According to LDA, monoclinic PdN₆H₁₂O₄ [C2/m] (remark: doubtful: it includes the strain energy of another functional's geometry) has a formation energy per atom of -0.67 eV atom⁻¹.